DFT results

SnTiPb2O6 (No. 123) | DFT-PBEsol | electron effective mass 0.29 m₀
ordered Cd0.4Zn0.6S0.2Se0.8 (No. 5) | DFT (r2SCAN) | electron effective mass 0.12 m₀
TaMgCaN3 (No. 11) | DFT-PBEsol | electron effective mass 0.52 m₀
Sn3S5Se (No. 157) | r2SCAN+D3(BJ) | electron effective mass 0.42 m₀
Y2SSeH2 (No. 164) | WC | electron effective mass 0.28 m₀
GaAuS2 (No. 166) | DFT-PBEsol | electron effective mass 0.24 m₀
Zr2Pt3Se10 (C2/m), sheet, 1 layer | r2SCAN+rVV10 (remark: doubtful) | electron effective mass 0.45 m₀
Ca4GeTe5 (No. 79) | DFT (LDA) (remark: doubtful) | electron effective mass 0.36 m₀
Bi2ScSbTe6 (No. 6) | MGGAC | electron effective mass 0.51 m₀
ordered Cd0.2Zn0.8Se0.2S0.6Te0.2 (No. 5) | DFT (r2SCAN) | electron effective mass 0.15 m₀
PtHfCa4O8 (No. 10) | r2SCAN+rVV10 | electron effective mass 1.26 m₀
ordered GaTe0.5Se0.5 (No. 62), 2D slab, 2 layers | DFT (LDA) (remark: doubtful: the result may have an error that comes from the set-up or the analysis) | electron effective mass 0.19 m₀
ZnAlGaSe4 (Imma) | vdW-DF (remark: doubtful: the gap is so narrow that the bands may be inverted) | electron effective mass 0.04 m₀
ZrTeS4 (C2/m), sheet, 3 layers | GLLB-SC (remark: doubtful) | electron effective mass 0.36 m₀
Sc5CuSe2S6 (R3m) | hybrid DFT (HSE06) (remark: doubtful: the result may have an error that comes from the set-up or the analysis) | electron effective mass 0.59 m₀
ordered Hf0.75Ti0.25Se2 (No. 1) | DFT-PBEsol (remark: doubtful: the gap is so narrow that the bands may be inverted) | electron effective mass 0.88 m₀
Zn2MgF6 (No. 162) | hybrid DFT (HSE06) | electron effective mass 0.50 m₀
GaNa2KH6 (No. 225) | DFT (r2SCAN) | electron effective mass 0.37 m₀
PtZr2S6 (No. 12) | r2SCAN+D3(BJ) | electron effective mass 0.99 m₀
TeAsCl (No. 186), 2D slab, 2 layers | DFT (LDA) | electron effective mass 0.20 m₀
B8P2As2BiSb3 (No. 6) | mBEEF (remark: doubtful) | electron effective mass 0.32 m₀
Ga2ScIn3N6 (P1) | SOGGA11 | electron effective mass 0.16 m₀
K2SrZn2SeS3 (Cm) | DFT (r2SCAN) | electron effective mass 0.29 m₀
ordered Cd0.2Zn0.8S0.4Se0.6 (No. 44) | r2SCAN+D3(BJ)-ATM | electron effective mass 0.14 m₀